Simulation summary

Compound; Space group; Method; Calculated band gap [eV]
ZnLaSi; Pmmm; hybrid DFT (HSE06); 0.00
Au4Ag4SeS3; Cm; evGW0@r2SCAN; 1.25